Computed values

Sn5C4Ge (R3m), at 15 GPa; PBEsol; electronic DOS in a window of about ±0.2 eV centered on the Fermi energy 0.167 states/eV per atom
ReMoTe$_{4}$ (P$\bar{6}$m2, no. 187); LDA (remark: doubtful: it includes the strain energy of another functional's geometry); ΔH$_{f}$ 0.01 eV per atom
PbMgO$_{2}$ (P4mm, no. 99); r2SCAN; hole effective mass (harmonic mean over directions) 1.300 m_e
Hf$_{2}$ZrSr$_{3}$O$_{9}$ (P4/mmm, no. 123); MACE-MPA-0 (machine-learned potential); ΔH$_{f}$ -3.46 eV per atom
antimony telluride, sheet; PBE (remark: without LO-TO splitting); highest Γ-point phonon frequency 170 1/cm
AlGa$_{2}$Sb$_{3}$ (I$\bar{4}$m2, no. 119); MACE-MPA-0 (machine-learned potential); lowest zone-center optical phonon frequency (negative if imaginary) 56.61 1/cm
MnGe$_{3}$Te$_{4}$ (Cmmm, no. 65); PBE; mean atomic volume 26.4 A^3/atom
Ni$_{3}$Pd (C2/m, no. 12); PBE; mean atomic volume 12.1 A^3/atom
Re$_{2}$Se$_{3}$S, sheet; PBEsol (remark: doubtful); average electron effective mass 1.09 m_e
AlGa$_{4}$In$_{2}$As$_{7}$ (Imm2, no. 44); PET-OMat-S+D3(BJ) (machine-learned potential); Debye temperature derived from elastic moduli 290.2 K
molybdenum trioxide, sheet, -1.5% in-plane biaxial strain; PBE+SOC; hole effective mass (harmonic mean over directions) 1.169 m_e
gallium phosphide (P$\bar{6}$m2, no. 187); WC; electronic DOS in a window of about ±0.2 eV centered on the Fermi energy 0.403 states/eV per atom